{"compound": "Zr3Ni3Zn3H2", "space_group": "P-62m, No. 189", "method": "DFT-r2SCAN", "formation energy [eV/atom]": -0.46}
{"compound": "RbScSiO4", "space_group": "P6_3, No. 173", "method": "DFT-r2SCAN", "formation energy [eV/atom]": -3.10}